| crystal | space group | theory | remark | result |
|---|---|---|---|---|
| LiNaK$_2$TeSe | I2$_1$2$_1$2$_1$ | r2SCAN | doubtful | harmonic mean of the directional hole effective masses 0.861 m₀ |
| NaIF$_6$ | R$\bar{3}$ | r2SCAN | - | harmonic mean of the directional hole effective masses 2.823 m₀ |
| Al$_2$Sr$_2$O$_5$ | C2/m | PBEsol | doubtful | harmonic mean of the directional hole effective masses 2.127 m₀ |
| Cd$_4$BeMgSe$_2$Te$_4$ | C2 | PBEsol+D3(BJ) | - | harmonic mean of the directional hole effective masses 0.217 m₀ |
| ZnSrBa$_2$S$_4$ | Cmmm | mTASK | doubtful | harmonic mean of the directional hole effective masses 0.652 m₀ |
| Al$_2$MgBa$_2$As$_4$ | C2/m | r2SCAN | - | harmonic mean of the directional hole effective masses 0.503 m₀ |
| VAuO$_3$ | Cm | LDA+U | - | harmonic mean of the directional hole effective masses 1.110 m₀ |
| Cd$_2$Pb$_4$S$_3$Se$_3$ | C2/m | PBEsol | doubtful: the gap is so narrow that the bands may be inverted | harmonic mean of the directional hole effective masses 0.214 m₀ |
| Ca$_2$TeI$_2$ | R$\bar{3}$m | rVV10 | - | harmonic mean of the directional hole effective masses 0.546 m₀; G$_H$ 11.63 GPa; VRH-averaged elastic modulus E 29.53 GPa; elastic stiffness constant C$_{11}$ 44.56 GPa; elastic stiffness constant C$_{12}$ 12.71 GPa |
| Sr$_4$Te$_3$S | Pm$\bar{3}$m | LDA | - | harmonic mean of the directional hole effective masses 0.354 m₀ |
| Ag2CdSiS4 | Pmn21 | r2SCAN | - | harmonic mean of the directional hole effective masses 0.913 m₀ |
| Cs$_4$SSe | R$\bar{3}$m | r2SCAN | doubtful | harmonic mean of the directional hole effective masses 2.272 m₀ |